transition-state theory on optB88-vdW//r2SCAN+rVV10 predicts that the reaction N-H* + Ru(EtCp)(dmpd) → N-Ru(EtCp)* + Hdmpd (Ru(EtCp)(dmpd) = (2,4-dimethylpentadienyl)(ethylcyclopentadienyl)ruthenium) on amorphous Si3N4 with 4.3 NH2 and 4.3 NH per nm² (1.16 nm² cell, gas at 10 Pa) (remark: r2SCAN+rVV10 missed its lab check on sticking probabilities; crowded by its periodic images; its edge-sharing tetrahedra may be unusually reactive; one patch of a glass that a learned potential made; the product can fall back, so it assumes a further step that takes 1 s; the saddle may be that of another motion; the slab has a lower form) has a log10 of the site-normalized net reaction rate in s⁻¹ at 150 °C, with competing channels neglected of -10.2, a log10 of the site-normalized net reaction rate in s⁻¹ at 250 °C, with competing channels neglected of -7.9, a log10 of the site-normalized net reaction rate in s⁻¹ at 350 °C, with competing channels neglected of -5.8 and a log10 of the site-normalized net reaction rate in s⁻¹ at 450 °C, with competing channels neglected of -4.3.
RPBE//rev-vdW-DF2 gives the reaction Ti(N(CH3)2)2Cl* + Al(CH3)2Cl2* → Ti(N(CH3)2)2(CH3)Cl* + Al(CH3)Cl2* on Al-terminated Al3Ti(110) (remark: only an estimate, as no saddle converged) a transition-state energy relative to the separately adsorbed reactants of 1.66 eV.
RPBE//rev-vdW-DF2 gives AlH(CH₃)₂Cl(a) → Al(CH₃)₂Cl(a) + H(a) on IrAl(110)-Al/Ir (remark: a bond is so stretched that an adsorbate may be little more than its pieces) a forward activation barrier from the adsorbed reactant of 0.13 eV.
r2SCAN+rVV10 predicts that zinc-blende-type GaN alloyed with Y at a cation fraction of 41.7% (zero pressure, one Ga₂₈Y₂₀N₄₈ SQS) has an average AIM (Bader) charge of Ga of 1.58 e, an average AIM (Bader) charge of Y of 1.96 e and an average AIM (Bader) charge of N of -1.74 e.
DFT-HSE06 gives a V_O filled by one H in amorphous In-Zn-O, In:Zn = 1:2 (averaged over 6 sites coordinated by 2 In and 2 Zn, EF at the CBM, referenced to ½O₂ and ½H₂) (remark: a learned potential made the glass; not checked against measurements) a defect formation energy E^f[X^q] for q = +1 of 2.75 eV.
DFT-HSE06 predicts that Mg substituting for Ge in α-quartz GeO₂ in #152 has a FWHM at 300 K of the luminescence from electron capture by a centre of charge -1 of 0.74 eV.
DFT-r2SCAN gives Ca substituting for Al in 2H-AlN (net magnetization 1 μB (q = 0), 0 μB (q = -1)) a mass-weighted lattice relaxation ΔQ between the 0 and -1 charge states of 1.33 amu^½ Å and a maximum ionic displacement between the 0 and -1 charge states of 0.13 angstrom.
DFT-r2SCAN gives an O atom (bonded to 2 In and 2 Zn; 3.07 Å from the defect) at an O vacancy (charge 0; the missing O was bonded to 3 In; nearest metals In at 2.0 Å, Zn at 2.2 Å, In at 2.4 Å, In at 2.5 Å and In at 2.9 Å) in non-crystalline In–Ga–Zn oxide with [In]:[Ga]:[Zn] = 5:1:3 (remark: not checked against measurements; a learned potential made the glass; the structure isn't a minimum in HSE06; it may ionize in a larger cell; with the core hole its sign may differ) an O 1s binding energy shift in the initial-state approximation, relative to the O mean in the pristine film of -0.10 eV and a defect-induced initial-state shift in the O 1s binding energy of the same atom of -0.14 eV.
HSE06 (relaxed in HSE06) predicts that a single F-for-O substitution in an amorphous oxide with cation composition In:Ga:Zn = 3:2:1 (on O site, pre-defect bond distances to Ga/In/In = 1.84/2.08/2.11 Å, EC − EF = 0, w.r.t. ½F₂ and ½O₂) (remark: a learned potential made the glass; not checked against measurements; one site in one model) has a defect formation energy E^f[X^q] for q = +1 of -1.07 eV.
RPBE//rev-vdW-DF2 predicts that SiCl on Cu(111) (remark: the same calculation in rev-vdW-DF2 missed its lab check) has a formation energy relative to SiH₄(g), HCl(g) and H₂(g) of -0.54 eV.
ωB97X-D3(BJ) predicts that gaseous TiHBr3 has a dipole moment μ of 0.13 D.
r2SCAN+rVV10 predicts that the reaction In-O + HF → In-F + H-O of one molecule with one In-O bond in vitreous In₂O₃ (one typical site: 2.18 Å bond, attacked In with 6 O neighbors, leaving O with 4 In neighbors, angles to the bond 102°, 104° and 128°) (remark: this method missed its lab check on reaction energies; a learned potential made the glass; other bonds change too; the search is unsure in glasses with a metal; the molecule falls apart with no barrier) has a ΔEr with respect to the isolated gas molecule and the empty glass host (exothermic if < 0) of -0.09 eV.